Calculated properties

## marcasite-type OsP2, (010) slab, t_film = 8.8 Å
LDA results
remark: doubtful: it includes the strain energy of another functional's geometry
γ_surf: 2.30 J m⁻²

## ε-Au3In, (100) slab, t_film = 7.1 Å
LDA (VWN) results
remark: doubtful: it includes the strain energy of another functional's geometry
γ_surf: 1.03 J m⁻²

## ordered Sc0.25In0.25Al0.5N in Imma, (110) slab, t_film = 8.7 Å
MACE-MPA-0 (machine-learned potential) results
γ_surf: 0.85 J m⁻²

## Al2B3P5 in Cm, (010) slab, t_film = 3.4 Å
PBEsol results
γ_surf: 0.86 J m⁻²

## CrB in Cmcm, (001) slab, t_film = 8.7 Å
PET-OMat-S (machine-learned potential) results
γ_surf: 3.88 J m⁻²

## L11 NiCu, (10-10) slab, t_film = 3.6 Å
PBEsol results
γ_surf: 2.33 J m⁻²

## zincblende AlN, (110) slab, t_film = 9.3 Å
LAK results
remark: doubtful: it includes the strain energy of another functional's geometry
γ_surf: 2.49 J m⁻²

## PtNiCuAl2 in P3m1, (11-20) surface, 6.1 Å film
PBE results
remark: doubtful: it includes the strain energy of another functional's geometry
γ_surf: 1.59 J m⁻²

## delta-WN in P-6m2, (11-20) surface, 8.5 Å film
PBE results
γ_surf: 1.70 J m⁻²

## ordered CoGe0.5Si0.5 in P2_1, (100) slab, t_film = 8.9 Å
MACE-MPA-0 (machine-learned potential) results
γ_surf: 1.43 J m⁻²

## Ti6C5N in C2/m, (010) slab, t_film = 4.5 Å
LDA results
γ_surf: 4.33 J m⁻²

## MnP-type VAs, (001) slab, t_film = 12.5 Å
PET-OMAD-S (machine-learned potential) results
γ_surf: 1.84 J m⁻²